Calculated properties

Q: What does HSE06 give for tetragonal Y6PdPtAg4 (I4/mmm)?
A: The formation energy per atom is -0.63 eV/atom.

Task: estimate the HSE06 result for triclinic Zn2SnSiAs3P (P1).
Answer: formation energy per atom -0.28 eV/atom

Q: What does vdW-DF3-opt1 give for Ti4Si3Pt (Cmmm)?
A: The formation energy per atom is -0.69 eV/atom.

Task: estimate the BLYP result for MgNiP (P63/mmc) (remark: doubtful: it includes the strain energy of another functional's geometry).
Answer: formation energy per atom -0.52 eV/atom

Task: estimate the OFR2 result for tetragonal ordered Zr0.5Ti0.5N (P4/mmm).
Answer: formation energy per atom -1.90 eV/atom

Q: What does PBEsol give for IrRhAl4 (C2/m)?
A: The formation energy per atom is -0.76 eV/atom.

Q: What does WC give for tetragonal Y3RhZn2 (P4/mmm)?
A: The formation energy per atom is -0.54 eV/atom.

Q: What does SevenNet-0 (machine-learned potential) give for orthorhombic HfZrPd3Ag (Imm2)?
A: The formation energy per atom is -0.61 eV/atom.

Task: estimate the MACE-MPA-0 (machine-learned potential) result for PdNiCuSi (I-4m2).
Answer: formation energy per atom -0.33 eV/atom

Task: estimate the HSE06 result for orthorhombic ordered Mg0.75Zn0.25Se (Cmmm).
Answer: formation energy per atom -1.18 eV/atom

Task: estimate the r2SCAN+D3(BJ)-ATM+SOC result for orthorhombic Pt2Cu3Ag3 (Fmmm).
Answer: formation energy per atom 0.02 eV/atom

Task: estimate the PBEsol result for cubic Gd3ScO (Pm-3m) (remark: not the ground state).
Answer: formation energy per atom -1.18 eV/atom

Task: estimate the r²SCAN result for trigonal SrZrCu2Zn2 (P-3m1).
Answer: formation energy per atom -0.22 eV/atom

Q: What does WC give for triclinic CaCl4 (P-1) (remark: doubtful: it includes the strain energy of another functional's geometry)?
A: The formation energy per atom is -1.48 eV/atom.

Task: estimate the PET-OMat-S (machine-learned potential) result for tetragonal NiCu2Si (I-4m2).
Answer: formation energy per atom -0.19 eV/atom

Q: What does r²SCAN give for tetragonal LaCu4 (I4/mmm)?
A: The formation energy per atom is -0.04 eV/atom.

Task: estimate the optB88-vdW result for tetragonal Ti4GaGe (P4/mmm) (remark: doubtful: it includes the strain energy of another functional's geometry).
Answer: formation energy per atom -0.38 eV/atom

Task: estimate the PBEsol result for RbGeAs (P3m1).
Answer: formation energy per atom -0.28 eV/atom

Task: estimate the r2SCAN+rVV10 result for NiBiTe (Pmn21).
Answer: formation energy per atom -0.18 eV/atom

Task: estimate the r²SCAN result for tetragonal La4Co3IrGe4 (I-42m).
Answer: formation energy per atom -0.66 eV/atom

Task: estimate the PBEsol result for monoclinic CsInSe2 (C2/c).
Answer: formation energy per atom -0.90 eV/atom

Task: estimate the PBEsol result for tetragonal TiNi5P (P4/mmm).
Answer: formation energy per atom -0.53 eV/atom

Q: What does rev-vdW-DF2 give for orthorhombic Zn3SeTe2 (Pmm2)?
A: The formation energy per atom is -0.57 eV/atom.

Task: estimate the r²SCAN result for monoclinic Na2Ga2OSe3 (C2).
Answer: formation energy per atom -1.24 eV/atom

Q: What does SCAN give for tetragonal Sc2AgSi2 (P4/mbm)?
A: The formation energy per atom is -0.68 eV/atom.

Q: What does r2SCAN+SOC give for tetragonal LiAu5Al (P4/mmm)?
A: The formation energy per atom is -0.36 eV/atom.

Task: estimate the HSE06 result for monoclinic Rb4SnGe3Sb2Bi2 (Cm).
Answer: formation energy per atom -0.24 eV/atom

Task: estimate the HSE06 result for hexagonal Cd2Cu2SiGe (P-6m2).
Answer: formation energy per atom 0.23 eV/atom

Q: What does PET-OMat-S (machine-learned potential) give for Ta2V3Co (R-3m)?
A: The formation energy per atom is -0.20 eV/atom.

Task: estimate the PBEsol+SOC result for orthorhombic Fr2PdPtH4 (Amm2) (remark: doubtful: it includes the strain energy of another functional's geometry).
Answer: formation energy per atom -0.29 eV/atom

Q: What does HSE06 give for chalcopyrite zinc tin nitride (I-42d)?
A: The formation energy per atom is 0.03 eV/atom.

Q: What does PBEsol give for monoclinic PbSnSSe (Cm)?
A: The formation energy per atom is -0.48 eV/atom.